Simulation summary

Pt2Se2ClF3 (#1) was studied in vdW-DF3-opt1 (remark: doubtful), where its average electron effective mass equals 0.83 m₀.

potassium lanthanum oxide (KLaO2) (#194) was studied in LDA (remark: doubtful), where its average electron effective mass equals 0.51 m₀.

ordered Sb2Te1.25S1.75 (#6) was studied in TASK, where its average electron effective mass equals 0.32 m₀.

Sc3GaSe4Te2 (#5) was studied in HSE, where its average electron effective mass equals 0.25 m₀.

gold aluminum selenide (AuAlSe2) (#84) was studied in vdW-DF2, where its average electron effective mass equals 2.05 m₀.

Within GGA-PBEsol, BaAuH3 (R3m) is found to have an average electron effective mass of 0.28 m₀.

NaAlP2SeS5 (P1) was studied in r²SCAN+D3(BJ)-ATM, where its average electron effective mass equals 0.56 m₀.

Within vdW-DF2, PbSnSSe (#12) (remark: doubtful) is found to have an average electron effective mass of 0.15 m₀.

rubidium aluminate (RbAlO2) (#122) was studied in SCAN, where its average electron effective mass equals 0.39 m₀.

Within GGA-PBEsol, K2CsI2Br (#71) is found to have an average electron effective mass of 0.35 m₀.

Cd6S4TeSe (#8) was studied in PBEsol+D3(BJ), where its average electron effective mass equals 0.09 m₀.

calcium magnesium telluride (Ca2MgTe3) (#9) was studied in r²SCAN (remark: doubtful), where its average electron effective mass equals 0.76 m₀.

In3PAsSb (#20) was studied in HSE, where its average electron effective mass equals 0.03 m₀.

CsRbLi2Zn2S4 (#5) was studied in optB88-vdW, where its average electron effective mass equals 0.29 m₀.

cesium lithium magnesium sulfide (CsLiMgS2) (#119) was studied in TM, where its average electron effective mass equals 0.46 m₀.

Mg3Hg2SSe4 (#160) was studied in r²SCAN, where its average electron effective mass equals 0.10 m₀.